{"formula": "H2* on Si-terminated TiSi2(021) (C49 phase, cell with a < c < b)", "xc": "rev-vdW-DF2", "H–H bond length in the adsorbate [angstrom]": 0.75}
{"formula": "H2 adsorbed on Si-terminated IrSi(011) (axes b < a < c)", "xc": "rev-vdW-DF2", "H–H bond length in the adsorbate [angstrom]": 0.75}
{"formula": "H2 adsorbed on Al-terminated θ-CuAl2(001) precovered with 2.7 (Cp) per nm²", "case": "1.83 nm² surface supercell", "xc": "rev-vdW-DF2", "H–H bond length in the adsorbate [angstrom]": 0.75}
{"formula": "H2 on Al-terminated gamma-TiAl(110)", "xc": "rev-vdW-DF2", "H–H bond length in the adsorbate [angstrom]": 0.75}